| Crystal | Symmetry | System | Functional | Remark | Result |
|---|---|---|---|---|---|
| Mn₂Fe₄PdNi₅ | P2/m, monoclinic | - | r2SCAN | doubtful: it relaxed to a cell whose proportions differ from the given one's by over 8% | density of states within about 0.4 eV of the Fermi energy 0.594 states/eV per atom; DOS spin polarization near EF -51.73 %; largest local spin magnetic moment μ_spin 3.789 Bohr magnetons |
| Mo₇Ag | P4/mmm, tetragonal | neutral Ag monovacancy (V(Ag)), in the molybdenum-rich limit, using a cell of 32 atoms | r2SCAN | - | E_form 3.43 eV |
| Sr₂Ag₂NiO₂Se₂ | I4/mmm, tetragonal | (100) surface plane, 5.9 Å thick film | PBEsol | - | density of states within about 0.2 eV of the Fermi energy 0.496 states/eV per atom; DOS spin polarization near EF -53.86 %; largest local spin magnetic moment μ_spin 0.884 Bohr magnetons |
| Mg₄In₂N | I4₁/amd, tetragonal | (110) surface plane, 4.6 Å thick film | HSE06 | - | density of states within about 0.2 eV of the Fermi energy 0.248 states/eV per atom |
| rhombohedral MoS₂ | - | As on the Mo site (As(Mo)), 1/16 substitution | r2SCAN+rVV10 | doubtful: it includes the strain energy of another functional's geometry | substitutional energy 5.64 eV |
| Cd4S3Se | Cm | - | HSE06 | - | lattice parameter a 15.54 Å; lattice parameter b 4.216 Å; lattice parameter c 7.302 Å; ρ 4.912 g/cc; mean distance to the closest neighbouring atom 2.564 Å; β (conventional cell) 118.0 degrees |
| ZrWO₄ | I4₁/amd, tetragonal | Nb on the Zr site (Nb(Zr)), 1/4 substitution | PBEsol | - | substitutional energy 3.06 eV |
| Cu₂MoSe₄ | - | freestanding sheet | HSE06 | - | calculated largest eigenvalue gap in the neighborhood of the Fermi level 1.704 eV; calculated E_LUMO − E_HOMO 1.704 eV |
| Zr₈Ni₃Au | C222, orthorhombic | - | PBEsol | - | density of states within about 0.4 eV of the Fermi energy 1.154 states/eV per atom |
| SrAg₂AlSe₄ | I222, orthorhombic | (001) surface plane, 7.8 Å thick film | r2SCAN | - | mean distance to the closest neighbouring atom 2.544 Å; film thickness (nucleus to nucleus) 6.570 Å; minimum interatomic distance 2.383 Å |
| La3IrO7 | Cmcm | - | r2SCAN | - | density of states within about 0.4 eV of the Fermi energy 0.219 states/eV per atom; DOS spin polarization near EF -79.57 %; largest local spin magnetic moment μ_spin 0.955 Bohr magnetons |
| RbAgO₂ | Cmcm, orthorhombic | - | HSE06 | - | average volume per atom 21.6 A^3/atom |
| iodide of Millon's base (Hg₂NI) | - | - | PET-OMat-S (machine-learned potential) | - | average volume per atom 29.9 A^3/atom |
| KMnCO3F | P-6c2 | neutral O vacancy, 42-atom cell, from the pure elements | HSE06 | not the ground state; doubtful: it includes the strain energy of another functional's geometry | E_form 4.49 eV |
| H₄Al₂Si₂O₉ | P1, triclinic | freestanding sheet, N = 2 layers | PBEsol+D3(BJ) | doubtful | E_vac − E_CBM 6.28 eV |
| Zr₂TaNbN₄ | P3m1, trigonal | neutral Nb monovacancy (V(Nb)), supercell size: 32 atoms | PBEsol | - | density of states within about 0.4 eV of the Fermi energy 0.329 states/eV per atom |